First-principles data

crystal  space group  functional  result
Ca2Mg2Cu  Ibam  DFT (r2SCAN)  interband ε2 (3 eV) 2.7; interband ε2 (5 eV) 2.5
Mg6ZnBi  Amm2  DFT (r2SCAN)  interband ε2 (0.5 eV) 129; interband ε2 (0.75 eV) 106; interband ε2 (1 eV) 78; interband ε2 (1.25 eV) 55; interband ε2 (1.5 eV) 40; interband ε2 (2 eV) 28
Cu3Au3Ga2  R32  DFT (r2SCAN)  interband ε2 (3 eV) 10; interband ε2 (5 eV) 5.8
LaCu2Ga2  I4/mmm  DFT (r2SCAN)  interband ε2 (0.5 eV) 50; interband ε2 (0.75 eV) 36; interband ε2 (1 eV) 38; interband ε2 (1.25 eV) 29; interband ε2 (1.5 eV) 19; interband ε2 (2 eV) 14
Y6Ge3TeS2  C2/m  r²SCAN+rVV10  interband ε2 (3 eV) 8.4; interband ε2 (5 eV) 7.8
ScMgNi2  P4/mmm  DFT (r2SCAN)  interband ε2 (3 eV) 13; interband ε2 (5 eV) 6.7
dichromium boride  Pnma  DFT (r2SCAN)  interband ε2 (3 eV) 25; interband ε2 (5 eV) 11
Ti2CuAl3  R-3m  DFT (r2SCAN)  interband ε2 (3 eV) 11; interband ε2 (5 eV) 16
PtCu2Zn  Pmmn  DFT (r2SCAN)  interband ε2 (0.5 eV) 99; interband ε2 (0.75 eV) 50; interband ε2 (1 eV) 23; interband ε2 (1.25 eV) 16; interband ε2 (1.5 eV) 14; interband ε2 (2 eV) 17
Y3Rh2In4  P-6  DFT (r2SCAN)  interband ε2 (3 eV) 13; interband ε2 (5 eV) 7.2
Ba2PdInO6  Fm-3m  DFT (r2SCAN)  interband ε2 (3 eV) 5.3; interband ε2 (5 eV) 2.4
Mg2Ir5AlB2  P4/mbm  DFT (r2SCAN)  interband ε2 (0.5 eV) 39; interband ε2 (0.75 eV) 46; interband ε2 (1 eV) 22; interband ε2 (1.25 eV) 12; interband ε2 (1.5 eV) 10; interband ε2 (2 eV) 14
Ca4AgZn  P4/mmm  DFT (r2SCAN)  interband ε2 (3 eV) 3.0; interband ε2 (5 eV) 3.2
ThCr2Si2-type BaRu2As2  I4/mmm  DFT (r2SCAN)  interband ε2 (0.5 eV) 5.1; interband ε2 (0.75 eV) 12; interband ε2 (1 eV) 18; interband ε2 (1.25 eV) 17; interband ε2 (1.5 eV) 22; interband ε2 (2 eV) 13
RuRhZnGe  F-43m  DFT (r2SCAN)  interband ε2 (0.5 eV) 20; interband ε2 (0.75 eV) 12; interband ε2 (1 eV) 11; interband ε2 (1.25 eV) 10; interband ε2 (1.5 eV) 10; interband ε2 (2 eV) 15
Ag4AuBi  Pmma  DFT (r2SCAN)  interband ε2 (3 eV) 7.3; interband ε2 (5 eV) 4.0